compound & system & theory & remark & harmonic frequency ω [cm-1] \\
\hline
otherwise H-covered Si(110) & band of the umbrella of CH3 bonded to Si (one mode per cell) at the reacting site before the step SiH2CH3* → SiH* + CH4(g) (at two bonded surface atoms (Si-SiH2CH3 and Si-H)), 1.3 nm² cell & rev-vdW-DF2 & - & 1234 \\
α-cristobalite SiO$_2$(101) with a single-silanol density of 4.9 nm⁻² & band of the antisymmetric Si-O stretch of O bonded to two Si (one mode per cell) at the reacting site before the step O-SiH2I* + H2O → O-SiH2(OH)* + HI (earlier: SiH2I2 binds at O-H and loses I as HI), cell area 1.6 nm² & rev-vdW-DF2 & such values missed their lab check in r2SCAN+rVV10 & 1131 \\